First-principles data

Within vdW-DF-cx, Ti in Im-3m (remark: doubtful: the cell is unstable against strain in DFT) is found to have an elastic stiffness coefficient c11 of 104.3 GPa, an elastic stiffness coefficient c12 of 122.5 GPa and an elastic stiffness coefficient c44 of 43.47 GPa.